isolated Br⁰–Br⁰ atom pair, lowest electronic state found, classical scattering by the repulsive part of the potential, Br striking Br at rest, by laboratory energy by scalar-relativistic r2SCAN (remark: not checked against measurements) => nuclear stopping cross section (at 200 eV) 448 eV Å², nuclear stopping cross section (at 600 eV) 819 eV Å², nuclear stopping cross section (at 2000 eV) 1450 eV Å², nuclear stopping cross section (at 6000 eV) 2290 eV Å²